Computed values

- amorphous InGaZnO4 (cooled at 3 K/ps), O atom (bonded to 2 In and 2 Zn; 3.70 Å from the defect) at an O vacancy (charge +2; the missing O was bonded to 1 In, 1 Ga and 1 Zn; nearest metals Ga at 2.2 Å, In at 2.3 Å, Zn at 2.3 Å, Zn at 2.7 Å and Zn at 3.2 Å): DFT-r2SCAN (remark: not checked against measurements; a learned potential made the glass; without the cell's charged background, about 0.2 eV higher per unit of positive charge; with the core hole its sign may differ) O 1s XPS binding energy shift (initial-state approximation) referenced to the mean of all O sites in the defect-free film 0.00 eV, initial-state oxygen 1s core-electron binding energy minus that of the same atom without the defect 0.03 eV
- bare RuAl (110) substrate, intact adsorbed Cr(CO)6, 1.00 nm⁻² coverage: r2SCAN on r2SCAN+rVV10 geometries (remark: at best metastable, as a reacted form is lower) Φ (with adsorbate) 5.84 eV
- hcp Ru (10-12)[1-210] symmetrical tilt grain boundary containing Cl, boundary loaded with 1.46 solute atoms per nm²: DFT-r2SCAN (remark: this method missed its lab check) strongest-binding-site segregation energy, relative to the most stable site in bulk Ru (negative if bound) -1.04 eV
- post-reactive complex in the gas-phase reaction of Rh(CH2CHCH2)3 with HI to give Rh(CH2CHCH2)2I and CH3CHCH2, singlet spin state: ωB97X-D3(BJ) S − S(separated reactants) at 298 K and 1 bar -145.9 J/(mol K), overall charge on the first reactant's atoms by Hirshfeld (stockholder) partitioning 0.30 e
- bare monoclinic HfO2(-111), ordered monolayer of the thiol C10H5F17S (R-SH → RS* + H*, R = 1H,1H,2H,2H-perfluorodecyl, H* on a surface anion): BEEF-vdW on rev-vdW-DF2 geometries (remark: not checked against measurements; a small difference, which magnifies errors; at one density or more, protons moved, so the layer isn't quite the equation's product) grafting energy per additional molecule between grafting densities of 2.29 and 3.44 nm⁻² (negative = favourable) -1.5 eV
- α-As2Te3 (C2/m), interstitial Na: DFT-HSE06 (remark: this charge state isn't settled) d_min(Na–Te), q = +1 2.98 angstrom, d_min(Na–As), q = -1 2.77 angstrom
- fragmentation of adsorbed CH3C(CH2)(CH3)N into CH3C(CH3)N and CH2 adspecies on Al-terminated Al3Ta(110): harmonic transition-state theory on rev-vdW-DF2 (remark: this method missed its lab check on barriers) log10 of the rate constant of the forward reaction in s⁻¹ at 200 °C 3.7, log10 of the rate constant of the forward reaction in s⁻¹ at 300 °C 5.4, log10 of the rate constant of the forward reaction in s⁻¹ at 400 °C 6.6, base-10 logarithm of the per-site reverse rate constant in s⁻¹ at 300 °C and unit coverages 3.7
- the gas-phase dissociation PBr → P + Br: r2SCAN-D4//ωB97X-D3(BJ) (remark: not checked against measurements) bond dissociation energy D_0 2.95 eV
- bismuth-doped Si3Ge (P-4m2) with [Bi_Ge] = 1.5×10²¹ cm⁻³ (12.5% of that sublattice), ordered alloy, periodic dopants in charge state q = 0, undoped lattice parameters from r2SCAN, w/o SOC: LAK on r2SCAN geometries (remark: the same calculation in HSE06 missed its lab check) calculated doping-induced band gap change between the host-like band edges -0.363 eV
- Al(CH3CH(CH2)CH3) adsorbed on Al/Co-terminated CoAl(110): optB88-vdW//rev-vdW-DF2 (remark: the same calculation in rev-vdW-DF2 missed its lab check) formation energy referenced to solid Al and gas-phase CH4 and H2 0.75 eV
- (-201)-oriented freestanding β-Ga2O3 (C2/m) film 6 cation layers thick, orientation referred to a 12.2 Å × 3.0 Å × 5.8 Å cell, 2×1 periodic cell, after adsorption of 6 H2O per 45 Å² on each face: r2SCAN+rVV10 (remark: not checked against measurements) surface excess stress parallel to the cell edge of length 6.08 Å (positive values indicate tension) 0.78 N/m, surface stress ⊥ 6.08 Å cell edge (+ tensile, − compressive) 0.40 N/m, magnitude of the shear component of the surface stress along the 6.08 Å axis 0.04 N/m
- P21/c monoclinic phase of Hf0.75Zr0.25O2 with Sc dopants at 6.25% of cation sites and charge-neutralizing O vacancies at 1.56% of sites, stress-free, Hf23Zr7Sc2O63 SQS supercell, one configuration: DFT-PBEsol (remark: not checked against measurements) minimum pseudocubic lattice parameter 5.112 angstrom, pseudocubic lattice parameter b_pc, with a_pc ≤ b_pc ≤ c_pc 5.175 angstrom, largest of the three pseudocubic cell lengths 5.277 angstrom